Ba2SrPd (Immm), (010) surface, 12.1 Å film by r²SCAN -> average nearest-neighbor distance ⟨dNN⟩ 3.063 Å, slab thickness between the outermost nuclei 9.339 Å, shortest interatomic contact 2.985 Å
(001) Ti6AuGa5 surface (Immm), 5.9 Å film by r²SCAN -> average nearest-neighbor distance ⟨dNN⟩ 2.742 Å, slab thickness between the outermost nuclei 4.144 Å, shortest interatomic contact 2.728 Å
(001) BaAgSi surface (P2_13), 13.6 Å film by r²SCAN -> average nearest-neighbor distance ⟨dNN⟩ 2.755 Å, slab thickness between the outermost nuclei 12.46 Å, shortest interatomic contact 2.408 Å
(010) MoRu3Ni2 surface (Amm2), 6.7 Å film by GGA-PBEsol -> average nearest-neighbor distance ⟨dNN⟩ 2.488 Å, slab thickness between the outermost nuclei 5.213 Å, shortest interatomic contact 2.362 Å
(100) TiNi5Cu2 surface (I4/mmm), 5.4 Å film by r²SCAN -> average nearest-neighbor distance ⟨dNN⟩ 2.437 Å, slab thickness between the outermost nuclei 3.625 Å, shortest interatomic contact 2.406 Å
NbPdSi (Pnma), (110) surface, 8.1 Å film by r²SCAN -> average nearest-neighbor distance ⟨dNN⟩ 2.461 Å, slab thickness between the outermost nuclei 7.344 Å, shortest interatomic contact 2.339 Å
MgTi3O6, (11-20) film, about 8 Å thick (on the ordered crystal's own axes), with N for the outermost O by GGA-PBEsol -> average nearest-neighbor distance ⟨dNN⟩ 1.880 Å, thickness t measured between outermost atomic centres 6.931 Å, dNN between a substituted site and the rest of the film 1.781 Å
(010) Pd4AuIn surface (C2/m), 3.9 Å film by r²SCAN -> average nearest-neighbor distance ⟨dNN⟩ 2.743 Å, slab thickness between the outermost nuclei 1.964 Å, shortest interatomic contact 2.732 Å
(0001) InSn3 surface (P6_3/mmc), 8.2 Å film by GGA-PBEsol -> average nearest-neighbor distance ⟨dNN⟩ 3.218 Å, slab thickness between the outermost nuclei 5.570 Å, shortest interatomic contact 3.186 Å
(001) TaVB3 surface (Cmcm), 7.6 Å film by r²SCAN -> average nearest-neighbor distance ⟨dNN⟩ 1.983 Å, slab thickness between the outermost nuclei 6.194 Å, shortest interatomic contact 1.730 Å
(001) Co4Ni surface (Immm), 6.1 Å film by GGA-PBEsol -> average nearest-neighbor distance ⟨dNN⟩ 2.361 Å, slab thickness between the outermost nuclei 4.694 Å, shortest interatomic contact 2.347 Å
Ca5Ir3S4O8 (Amm2) by GGA-PBEsol -> average nearest-neighbor distance ⟨dNN⟩ 2.161 Å, cell parameter a 3.286 Å
(10-10) LaMn3Ge2 surface (P6_3/mmc), 7.0 Å film by GGA-PBEsol (remark: doubtful) -> average nearest-neighbor distance ⟨dNN⟩ 2.441 Å, slab thickness between the outermost nuclei 6.031 Å, shortest interatomic contact 2.251 Å
(11-20) Au4In3Sb3 surface (P3m1), 4.6 Å film by GGA-PBEsol -> average nearest-neighbor distance ⟨dNN⟩ 2.714 Å, slab thickness between the outermost nuclei 3.251 Å, shortest interatomic contact 2.681 Å
(110) CaLaPdAu surface (F-43m), 5.1 Å film by r²SCAN -> average nearest-neighbor distance ⟨dNN⟩ 2.848 Å, slab thickness between the outermost nuclei 2.856 Å, shortest interatomic contact 2.772 Å
(100) SrB2C2 surface (P4/mbm), 8.1 Å film by r²SCAN -> average nearest-neighbor distance ⟨dNN⟩ 1.721 Å, slab thickness between the outermost nuclei 7.039 Å, shortest interatomic contact 1.421 Å
Ti2VSn, slab model of the (110) surface, about 12 Å thick (on the ordered crystal's own axes), with Si for the outermost Sn by GGA-PBEsol -> average nearest-neighbor distance ⟨dNN⟩ 2.653 Å, thickness t measured between outermost atomic centres 9.421 Å, dNN between a substituted site and the rest of the film 2.782 Å
Sr2Ni3, slab model of the (110) surface, about 9 Å thick, with Ba for the outermost Sr by GGA-PBEsol -> average nearest-neighbor distance ⟨dNN⟩ 2.536 Å, thickness t measured between outermost atomic centres 8.782 Å, dNN between a substituted site and the rest of the film 2.721 Å
MgSc4C2S (P-6m2), (11-20) surface, 5.0 Å film by r²SCAN -> average nearest-neighbor distance ⟨dNN⟩ 2.317 Å, slab thickness between the outermost nuclei 4.005 Å, shortest interatomic contact 2.107 Å
ZrTe (P4/nmm), 2D sheet, 2 layers by r²SCAN+D3(BJ) -> average nearest-neighbor distance ⟨dNN⟩ 2.943 Å, thickness t measured between outermost atomic centres 11.34 Å, mean interlayer d-spacing 7.066 Å
ScZrPtPd, slab model of the (110) surface, about 9 Å thick, with Ag for the outermost Pd by GGA-PBEsol -> average nearest-neighbor distance ⟨dNN⟩ 2.712 Å, thickness t measured between outermost atomic centres 7.427 Å, dNN between a substituted site and the rest of the film 2.893 Å
(010) Ir2NiCu2Al5 surface (Amm2), 4.2 Å film by r²SCAN -> average nearest-neighbor distance ⟨dNN⟩ 2.510 Å, slab thickness between the outermost nuclei 2.569 Å, shortest interatomic contact 2.445 Å
MgBeSe2 (I-42d), (110) surface, 10.0 Å film by HSE -> average nearest-neighbor distance ⟨dNN⟩ 2.279 Å, slab thickness between the outermost nuclei 8.517 Å, shortest interatomic contact 2.132 Å
CuPtSb (F-43m), (110) surface, 12.9 Å film by r²SCAN -> average nearest-neighbor distance ⟨dNN⟩ 2.591 Å, slab thickness between the outermost nuclei 11.17 Å, shortest interatomic contact 2.552 Å